Calculated properties

According to ωB97M-V/C-PCM//B3LYP-D4, the process H₂O + Sn(OH)₃(OSiF₃) → SiF₃(OH) + Sn(OH)₄ in the aqueous phase (purely implicit solvation in pure water, undissociated molecules at 1 M) (remark: checked against only a few measurements) has a ΔG_rxn at 25 °C of -0.1 kJ/mol.